Computed values

HSE06 ΔSCF predicts that a Zr atom (bonded to 1 F at 2.13 Å and 6 O at 2.13 to 2.34 Å; bonded to the added F; 1.6 Å into the orthorhombic Hf0.5Zr0.5O2 from the interface) at an O vacancy with added F (charge 0; spin moment 1 μB; 0.7 Å into the orthorhombic Hf0.5Zr0.5O2 from the interface) in a stack of layer of (100)-oriented o-Hf0.5Zr0.5O2 with an amorphous SiO2 underlayer (remark: atoms' shifts narrowly missed their lab check; one small model of the interface; the alloy is an ordered stand-in; the mean of any spin-split line) has a Zr 3d XPS shift relative to the mean line of pristine orthorhombic Hf0.5Zr0.5O2 of -1.87 eV.
r²SCAN ΔSCF gives Cl(O)-F(O) in monoclinic zirconia (charge 0, on the O site with 3 Zr at 2.05 to 2.16 Å, atom: Zr with 5 O at 2.11 to 2.26 Å, 1 F at 2.32 Å and 1 Cl at 2.46 Å, 2.3 Å from the defect) (remark: such values missed their lab check, which had only other elements) a ΔBE(Zr 3d) vs. defect-free bulk of -2.15 eV, an initial-state Zr 3d binding-energy shift with respect to the pristine crystal of -0.91 eV and a final-state relaxation contribution to the Zr 3d BE shift from the perfect-lattice value of -1.24 eV.